Simulation summary

Compound, Case, Functional, Remark, Result
SiO2 on Si(001), "added Cl atom (bonded to 1 Si at 2.06 Å; 0.8 Å into the amorphous SiO2 from the interface) at a Si dangling bond (backed by three Si, a model of the Pb1 centre) with added Cl (charge 0; at the interface) in a stack", PBEsol ΔSCF on HSE06 geometries, atoms' shifts narrowly missed their lab check; one small model of the interface, "XPS binding energy of Cl 2p3/2 from the silicon valence-band edge, calibrated to a single measured peak 198.82 eV"
amorphous InGaZnO4 surface at a coverage of 6.9 OH per nm², "surface In atom (bonded to 5 O, and to O of the adsorbate; 1.2 Å below the adsorbate-free surface's top heavy atom) beside the adsorbed product of the step O-ZrCl3* + H2O → O-ZrCl2(OH)* + HCl (earlier: ZrCl4 binds at O-H and loses Cl as HCl), adsorbed at an areal density of 0.86/nm²", HSE06 ΔSCF on r²SCAN+rVV10 geometries, "its lab check passed, but had no case like this; one small patch, and a learned potential made the glass; the surface is metastable, as it has a lower form; the product may have lower forms", ΔBE(In 3d5/2) vs. the substrate peak 0.21 eV